Computed values

crystal  system  theory  remark  kB T² d ln k/dT for the reaction from the adsorbed state at 250 °C [eV]  log10 of the surface reaction rate constant relative to the adsorbed state, k in s⁻¹, T = 250 °C  log10(k_−1/s⁻¹) for the reverse step at 250 °C  log10 of the reaction probability per surface collision at 250 °C
amorphous SiO2 with 4.1 OH per nm²  reaction O-H* + Mo(NMe2)4 → O-Mo(NMe2)3* + HNMe2 (Mo(NMe2)4 = tetrakis(dimethylamido)molybdenum) at a full inhibitor layer of (dimethylamino)trimethylsilane (bound by SiMe3(NMe2) + H* → SiC3H9* + C2H7N; 2.8 per nm²), 1.45 nm² cell, gas at 10 Pa  transition-state theory on ωB97M-V//r2SCAN+rVV10  not checked against measurements; from a constrained structure, not a true saddle; one patch of a glass that a learned potential made; the slab has a lower form; with estimated vibrations  2.31  -12.4  4.6  -26.1